First-principles data

Task: estimate the DFT (PBEsol) result for cubic AuPbSb (No. 216).
Answer: density of electronic states g(E) within roughly 0.2 eV on either side of the Fermi level 0.311 states/eV per atom and average band velocity magnitude at E$_F$ 7.219 10⁵ m/s

Task: estimate the HSE06 hybrid DFT result for orthorhombic Ag$_3$Zn$_6$Ga$_2$BO$_{12}$ (No. 23) ((010) in-plane biaxial strain of +0.75%).
Answer: calculated energy band gap 1.69 eV

Task: estimate the r2SCAN meta-GGA result for orthorhombic TiCo$_6$Pt$_5$ (No. 65) (using the TiCo$_6$Al$_5$ cell parameters) (remark: doubtful).
Answer: density of electronic states g(E) within roughly 0.4 eV on either side of the Fermi level 0.895 states/eV per atom, electron spin polarization in an energy window around E$_F$ -64.81 % and largest atomic spin magnetic moment 1.845 μ_B

Task: estimate the r2SCANh result for orthorhombic K$_2$FeSe$_2$ (No. 72).
Answer: largest atomic spin magnetic moment 3.470 μ_B